ordered AlP$_{0.75}$As$_{0.25}$ (#115), +0.75% isotropic strain within the (001) plane / DFT-PBE (remark: doubtful) / electron effective mass m* 0.31 m₀
Sr2ZrTiO6 (I4/m), +1.5% biaxial strain in the (110) plane / DFT-PBE (remark: doubtful) / electron effective mass m* 0.83 m₀
HgZnPt$_{2}$F$_{12}$ (#2) / DFT-PBE (remark: doubtful) / electron effective mass m* 2.62 m₀
SnGe4Te5 (Cm), +1.2% biaxial strain in the (001) plane / DFT-PBE / electron effective mass m* 0.20 m₀